DFT results

AM05 predicts that In3Ga2Al2P7 [#160] has a calculated largest energy gap near the Fermi level of 0.937 eV and a calculated HOMO-LUMO gap of 0.937 eV.

hybrid DFT (HSE06) gives neutral Vac(Te) in Rb2TeBr4I2 [#87] (36-atom cell) a calculated largest energy gap near the Fermi level of 1.768 eV and a calculated HOMO-LUMO gap of 1.768 eV.